- BaPd3AsP (Cmcm): r²SCAN mean Bader basin volume (Ba) 27.2 Å³, mean Bader basin volume (Pd) 22.2 Å³, mean Bader basin volume (As) 20.9 Å³, mean Bader basin volume (P) 16.6 Å³
- Zn3TeO6 (#15): r²SCAN electrons per atom (filled shells, Zn 3d) 9.9, band centre from the valence band top (filled shells, Zn 3d) -4.32 eV, electrons per atom (filled shells, Te 5s) 0.7, band centre from the valence band top (filled shells, Te 5s) -9.94 eV, electrons per atom (filled shells, Te 5p) 1.2, band centre from the valence band top (filled shells, Te 5p) -5.77 eV
- MnNa2SiO4 (#7): r²SCAN+U elastic constant (C44) 36.4 GPa, elastic constant (C55) 40.0 GPa, elastic constant (C66) 23.8 GPa, elastic constant (C15) -0.5 GPa, elastic constant (C25) -1.5 GPa, elastic constant (C35) 0.7 GPa
- PuPtCd2O6 (#12): r²SCAN sizes of spin moments (with spin-orbit coupling, Pu) 1.90 μB